DFT results

* LiVPtCd (space group No. 216): DFT (LDA) (remark: without LO-TO splitting) top optical phonon 406 cm-1
* Rh3GaGe2 (space group No. 191): DFT-PBEsol (remark: without LO-TO splitting) top optical phonon 304 cm-1
* TiVSi (space group No. 129): DFT-PBEsol (remark: without LO-TO splitting) top optical phonon 414 cm-1
* Ba7Al3O2 (space group No. 65): SevenNet-l3i5 (machine-learned potential) (remark: without LO-TO splitting) top optical phonon 191 cm-1
* Ti2NbAl5 (space group I4/mmm): PET-OMat-S (machine-learned potential) (remark: without LO-TO splitting) top optical phonon 326 cm-1
* Fe3SnTe2 (space group No. 194): r²SCAN+rVV10 (remark: without LO-TO splitting) top optical phonon 280 cm-1
* Ag2ZnSiTe4 (space group No. 82): PET-OMat-S (machine-learned potential) (remark: without LO-TO splitting) top optical phonon 321 cm-1
* CsNa2Bi (space group Fm-3m): MACE-MPA-0 (machine-learned potential) (remark: without LO-TO splitting) top optical phonon 108 cm-1